Simulation summary

Task: estimate the r2SCAN result for Ta₂Mo₂CN₃ (P3m1, No. 156).
Answer: cell volume per atom 11 Å³/atom